Calculated properties

According to r²SCAN, a neutral As vacancy (V_As) (next to 4 As, 4 Nb and 1 Ti) in TiNbSi2As2 [P4mm] (24-atom simulation cell) has a DOS within ~0.4 eV of EF of 0.386 states/eV per atom. At the LDA level, Ca2IrRhSi2 [P21/m] shows a DOS within ~0.4 eV of EF of 0.499 states/eV per atom. According to r²SCAN, Hf at the Pt position (Hf_Pt) in L12 CrPt3 [Pm-3m] (1 in every 24 substituted) (remark: doubtful) has a total spin magnetic moment of the cell of 25.49 μB. At the PET-OMat-S (machine-learned potential) level, Mg2Ag3PdZn2 [Fmmm] shows a G_Hill of 19.89 GPa, a Young's modulus (Voigt–Reuss–Hill average) of 55.17 GPa, a frequency of the highest optical mode at Γ in the computed cell of 265.2 cm-1, a Voigt-Reuss-Hill Poisson ratio ν_VRH of 0.387, an aggregate compressional wave velocity VP of 3.775 km s⁻¹ and an aggregate shear-wave velocity VS of 1.620 km s⁻¹. According to r²SCAN, Ge substituting for Ga (next to 1 In and 3 S) in a sheet of In2Ga2S3Se (12.5% Ge) (remark: doubtful) has an electron work function of 4.7 eV. At the LDA level, the (11-20) surface of Na2CdSTe [P3m1] (6.8 Å film) shows a calculated Eg (direct) of 1.512 eV. According to rev-vdW-DF2, a neutral Sn vacancy (site 2 of 2) in TaSn4Se10 [P-3m1] (45-atom cell) (remark: doubtful: the cells may differ in a second way, such as a distortion that only some of them made, so their differences needn't come from the stated change) has a DOS within ~0.4 eV of EF of 0.214 states/eV per atom. At the r2SCAN+SOC level, a (11-20)-oriented LiZrSe2 surface [P-3m1] (film 11.0 angstroms in thickness) shows a DOS within ~0.2 eV of EF of 0.375 states/eV per atom.